| crystal | space group | theory | ΔH_f [eV/atom] |
|---|---|---|---|
| Na2FeN2 | Ibam | DFT-r2SCAN | -0.17 |